DFT (PBEsol) predicts that TiTaWMo (Pmmm) has a formation energy per atom of -0.06 eV per atom.
r2SCAN meta-GGA predicts that Ca3Sc2O6 (I4/mmm) has a formation energy per atom of -3.35 eV per atom.
vdW-DF-cx gives rhombohedral Sn4As7N (R3) (remark: doubtful: it includes the strain energy of another functional's geometry) a formation energy per atom of 0.11 eV per atom.
DFT (PBEsol) gives tetragonal CuAlF4 (I-4) a formation energy per atom of -2.45 eV per atom.
r2SCAN meta-GGA predicts that Ga4In2N2Sb3As (P1) has a formation energy per atom of -0.16 eV per atom.
optB88-vdW gives orthorhombic Hf2ZrVZn2Ga2 (C222) (remark: doubtful: it includes the strain energy of another functional's geometry) a formation energy per atom of -0.24 eV per atom.
r2SCAN meta-GGA predicts that rhombohedral Ga7P2Bi3Sb2 (R3m) has a formation energy per atom of -0.13 eV per atom.
WC predicts that monoclinic HfO2 has a formation energy per atom of -3.70 eV per atom. Experiment gives HfO2 (P21/c) a formation enthalpy of -1144.7 kJ/mol (monoclinic, 298 K).
DFT (PBEsol) predicts that tetragonal ZrMoGe2Sb2 (P4mm) has a formation energy per atom of -0.38 eV per atom.
MS0 gives geikielite (MgTiO3) (R-3) a formation energy per atom of -3.21 eV per atom. In experiments on it, the formation enthalpy is -1573.6 kJ/mol.
DFT (PBEsol) gives orthorhombic Sc3Ni6Zn2In (Immm) a formation energy per atom of -0.43 eV per atom.
r2SCAN+rVV10 predicts that monoclinic HfWMo2Se8 (C2) has a formation energy per atom of -0.77 eV per atom.
r2SCAN meta-GGA predicts that cubic CaLaPdAg (F-43m) has a formation energy per atom of -0.51 eV per atom.
r2SCAN meta-GGA gives monoclinic LuScGe2O7 (C2) a formation energy per atom of -2.80 eV per atom.
vdW-DF-cx predicts that trigonal CaZnO2 (P3_121) has a formation energy per atom of -2.44 eV per atom.
r2SCAN meta-GGA gives Au2ZnSiS4 (I-4) a formation energy per atom of -0.44 eV per atom.
r2SCAN+rVV10 predicts that hexagonal Fe6BGe2 (P-62m) has a formation energy per atom of -0.12 eV per atom.
MACE-MPA-0 (machine-learned potential) gives rhombohedral Sr2OS (R-3m) a formation energy per atom of -2.41 eV per atom.
r2SCAN+D3(BJ)-ATM gives triclinic Nb2N2SO (P-1) a formation energy per atom of -1.44 eV per atom.
DFT-LDA predicts that orthorhombic CdAsP (I2_12_12_1) has a formation energy per atom of -0.05 eV per atom.
HSE06 hybrid DFT predicts that monoclinic CaAsN (P2_1/m) has a formation energy per atom of -0.65 eV per atom.
DFT (PBEsol) predicts that tetragonal ZrHfAg (P4/nmm) has a formation energy per atom of -0.05 eV per atom.
rev-vdW-DF2 predicts that monoclinic ordered LuTa0.5Nb0.5Se4 (C2) has a formation energy per atom of -1.07 eV per atom.
DFT (PBEsol) gives tetragonal HgInAlTe4 (I-4) a formation energy per atom of -0.30 eV per atom.